First-principles data

| compound | symmetry | system | theory | share of the mode's kinetic energy (on a Ga 2.29 Å from the defect's Be, the lower in share of 2 such) |
|---|---|---|---|---|
| wurtzite GaN | P63mc | Cd on Ga's site next to interstitial Be, charge +1, C1 but nearly Cs symmetry, local vibrational mode: the 7th highest of 7, in a phonon gap | r²SCAN | 0.04 |